[DFT-HSE06] SrPaCl6 in R-3: calculated smallest direct gap = 3.38 eV
[r²SCAN+U] SrCo2F6 in P-31m: calculated bandgap energy = 4.0 eV